With rev-vdW-DF2//r2SCAN+rVV10, we obtain for the reaction O-Ta(NMe2)4* + OH → O-Ta(NMe2)3(OH)* + NMe2 (ligand's substitution by a radical; following O-H* + Ta(NMe2)5 → O-Ta(NMe2)4* + HNMe2; the grafted Ta is bonded to one O of the surface) on α-cristobalite SiO2(101) with 4.9 single silanols per nm² (1.63 nm² cell) (remark: not checked against measurements; a lower path may exist; the saddle may be that of another motion) an energy of the transition state above the separated reactants of -1.80 eV and an activation energy of the reverse reaction starting from an intermediate of 0.35 eV.

With HSE06 on r2SCAN+rVV10 geometries, we obtain for a free-standing (011) film of 6 cation layers cut from polar orthorhombic (Pca21) Hf0.5Zr0.5O2 (polar axis c, Hf and Zr in alternate planes, with 3 H2O taken up on each face and 1 × (H⁺ taken off on the positive face and H⁺ added on the negative face) per 37 Å² cell) (remark: not checked against measurements; the bare film is only metastable; some molecules are loosely bound and turn easily; sensitive to the arrangement of H) a shift in bulk-based ionization potential from the bare-slab value (averaged over both surfaces) of -0.28 eV.

Calculations on titanium interstitial in amorphous WSi2 (relaxation started from the biggest holes in the network, averaged over sites) with PBEsol on r2SCAN geometries (remark: the same calculation in r2SCAN missed its lab check; a learned potential made the glass; single hops understate the barrier to diffusion) yield a saddle-point solution energy of the lowest-barrier hop vs. bulk Ti of 0.07 eV.

With r²SCAN, we obtain for an O atom (bonded to 3 Ga; 3.80 Å from the defect) at an O vacancy (charge 0; the missing O was bonded to 3 Ga; nearest metals Ga at 1.6 Å, Ga at 1.7 Å, Ga at 2.1 Å, Zn at 2.8 Å and Ga at 3.0 Å) in amorphous gallium zinc oxide with an atomic Ga:Zn ratio of 5:1 (remark: such values missed their lab check; a learned potential made the glass) an oxygen-17 quadrupolar coupling C_Q of 5.24 MHz and an EFG asymmetry parameter η of 0.85.